compound; method; Br–H distance in the transition state, breaking bond [Å]; ν_imag of the transition state (magnitude, slab frozen) [1/cm]; transition-state net Bader charge of the adsorbate [e]; zero-point energy correction to the forward activation energy [eV]
splitting of surface-bound HBr into adsorbed bromine and hydrogen atoms on Si-terminated tetragonal MoSi2(112); rev-vdW-DF2; 1.62; 132; -0.26; -0.06